Simulation summary

At the rev-vdW-DF2 level, the band of the bend of OH bonded to Si (the 4th highest in wavenumber of 4 such; 4 modes per cell) at the reacting site before the step O-H* + HfCl4 → O-HfCl3* + HCl on a-SiO2 with 4.1 surface OH sites per nm² (supercell cross-section 1.5 nm²) (remark: not checked against measurements; one small patch, and a learned potential made the glass) shows an infrared intensity (per cell, field normal to the surface) of 94 km/mol.